First-principles data

| formula | symmetry | theory | result |
|---|---|---|---|
| Ir1 Ni2 Sn4 | R-3m, no. 166 | r²SCAN | interband imaginary permittivity ε″ at 3 eV 17; interband imaginary permittivity ε″ at 5 eV 8.8 |
| Ca2 Fe1 H6 | Fm-3m, no. 225 | r²SCAN | minimum Fe–H interatomic distance 1.59 Å; minimum Ca–H interatomic distance 2.47 Å |
| Al1 Ni1 Ta2 | P4mm, no. 99 | r²SCAN | product of resistivity and electron mean free path along the least favourable axis 17.1 ×10⁻¹⁶ Ω m² |
| RbKF3 | Imma | r²SCAN | E_form -2.36 eV per atom |
| Ba2 F1 O3 Sc1 | I4mm, no. 107 | r²SCAN | hole effective mass in the ab plane 1.6 m_e |
| Ho2AlSi2 | Immm | r²SCAN | elastic constant C44 69.1 GPa; elastic constant C55 90.5 GPa; elastic constant C66 65.8 GPa |
| Pt4GeSi | P4/mmm | r²SCAN | bare intraband plasma frequency ħω_p 7.19 eV; smallest principal Drude plasma energy ħω_p 5.96 eV; lowest volume plasmon energy Ep 20.52 eV; −ε1/ε2 at 633 nm 0.37; solar absorptivity of the opaque material 34 %; T_lum (film thickness 10 nm) 28 % |
| F6 Mn1 Ni1 Zn1 | P-31c, no. 163 | r2SCAN+U | absolute value of the nuclear quadrupole coupling constant of nickel 0.275 MHz; maximum nickel nuclear quadrupole resonance (NQR) frequency 0.138 MHz; Vzz(Mn) 0.183 ×10²¹ V/m²; EFG asymmetry (Mn) 0.00; absolute value of the nuclear quadrupole coupling constant of manganese 1.46 MHz; maximum manganese nuclear quadrupole resonance (NQR) frequency 0.439 MHz |
| Bi1 La5 Te5 | C2/m, no. 12 | r2SCAN+rVV10 | Vzz(Bi) 3.10 ×10²¹ V/m²; EFG asymmetry (Bi) 0.58; absolute value of the nuclear quadrupole coupling constant of bismuth 31.7 MHz; maximum bismuth nuclear quadrupole resonance (NQR) frequency 5.13 MHz |
| Bi2 Ir1 Mg6 | P-62m, no. 189 | r²SCAN | E_form -0.29 eV per atom |
| Sr2ScOsO6 | P21/c | r²SCAN | absolute local spin moment on Os including SOC 1.27 μB |
| Ag1 Br6 K1 Pu1 | P-31c, no. 163 | r2SCAN+rVV10 | magnetic moment per atom 0.00 Bohr magnetons per atom |
| Sr2Cu3AuAl4 | P-4m2 | r²SCAN | spectral width of the indefinite-permittivity range 0.00 eV; absorptive part ε2 of the interband dielectric function averaged from 800 to 2500 nm 35 |
| Ta7Co6 | R-3m | r²SCAN | Ta 5d electron count per atom (filled states) 4.1; barycentre of the filled part of the Ta 5d band referenced to the Fermi energy -2.51 eV; Co 3d electron count per atom (filled states) 7.8; barycentre of the filled part of the Co 3d band referenced to the Fermi energy -2.19 eV |
| As1 Ir2 Si1 Sr1 | I4mm, no. 107 | r²SCAN | bulk modulus B 94 GPa |
| Ba1 O12 Rh2 Se4 | P2/c, no. 13 | r²SCAN | energy above the ground-state hull 0.0 meV/atom; cohesive energy per atom 4.19 eV per atom; density 5.12 g/cm³ |